DFT results

r2SCAN+rVV10 run on Pt (111)/YB2 (10-11) interface finished: separation work = 4.05 J/m², minimum interfacial distance = 2.19 Å, Φ(film) − Φ(substrate) = 2.56 eV